- KErTe<sub>2</sub>(11-20) in R-3m, no. 166, film thickness 4.4 Å: LDA+U+SOC largest atomic spin magnetic moment 2.804 Bohr magnetons, maximum absolute site-resolved orbital moment m<sub>orb</sub> 4.719 Bohr magnetons
- TaTi<sub>2</sub>O<sub>6</sub>(001) in P4<sub>2</sub>/mnm, no. 136, film thickness 4.5 Å: DFT (r2SCAN) largest atomic spin magnetic moment 0.371 Bohr magnetons
- CrOCl in Pmmn, sheet, 2 layers: r2SCAN+rVV10 largest atomic spin magnetic moment 2.910 Bohr magnetons
- NiV<sub>2</sub>O<sub>6</sub> in C2/c, no. 15: DFT (LDA) largest atomic spin magnetic moment 1.515 Bohr magnetons